First-principles data

Calculations on Zn2NiSeO6 in R3 with r2SCAN+U yield a total magnetic moment per atom of 0.00 μB/atom.
With r2SCAN, we obtain for Ag4Se5Te in I4/m a total magnetic moment per atom of 0.00 μB/atom.
With r2SCAN+rVV10, we obtain for RhSn2 in Cmce a total magnetic moment per atom of 0.00 μB/atom.
With r2SCAN, we obtain for ClO4Y3 in Cmcm a total magnetic moment per atom of 0.00 μB/atom.
Calculations on MoRu2V3 in P-3m1 with r2SCAN yield a total magnetic moment per atom of 0.00 μB/atom.
Calculations on AlBCu2S4 in I-4 with r2SCAN yield a total magnetic moment per atom of 0.00 μB/atom.
With r2SCAN+rVV10, we obtain for Bi2PbSe4 in R-3m a total magnetic moment per atom of 0.00 μB/atom.
Calculations on Rb2GeTe5 in I4/mcm with r2SCAN yield a total magnetic moment per atom of 0.00 μB/atom.
Calculations on ditin trioxide in R-3 with HSE06 yield a total magnetic moment per atom of 0.00 μB/atom.
Calculations on Er2Te4O11 in C2/c with r2SCAN (remark: 4f moments left out) yield a total magnetic moment per atom of 0.00 μB/atom.
Calculations on CrReV2 in Fm-3m with r2SCAN yield a total magnetic moment per atom of 0.14 μB/atom.
Calculations on C3Sc4 in I-43d with r2SCAN yield a total magnetic moment per atom of 0.00 μB/atom.
With r2SCAN, we obtain for C3InZr4 in P6_3/mmc a total magnetic moment per atom of 0.00 μB/atom.
With r2SCAN+rVV10, we obtain for Hg4CdS5 in I-4m2 a total magnetic moment per atom of 0.00 μB/atom.
Calculations on Be2Se3Zn in Cc with r2SCAN+rVV10 yield a total magnetic moment per atom of 0.00 μB/atom.
With PBEsol, we obtain for SrGaSn in P63/mmc a total magnetic moment per atom of 0.00 μB/atom.
With PBEsol, we obtain for HfRh in Pm-3m a total magnetic moment per atom of 0.00 μB/atom.
Calculations on Bi2O2Te in I4/mmm with PBEsol yield a total magnetic moment per atom of 0.00 μB/atom.
Calculations on CaLiSb in Pnma with r2SCAN+rVV10 yield a total magnetic moment per atom of 0.00 μB/atom.
Calculations on BaPd2In in Pmmn with r2SCAN yield a total magnetic moment per atom of 0.00 μB/atom.
With r2SCAN, we obtain for Pb5Zr3Ti2O15 in Cm a total magnetic moment per atom of 0.00 μB/atom.
Calculations on As3Ge2SbZn2 in C2 with r2SCAN+rVV10 yield a total magnetic moment per atom of 0.00 μB/atom.
Calculations on Fe47GaGe16 in I4/mmm with r2SCAN yield a total magnetic moment per atom of 1.92 μB/atom.
With r2SCAN+U, we obtain for F6FeNaRb2 in Fm-3m a total magnetic moment per atom of 0.00 μB/atom.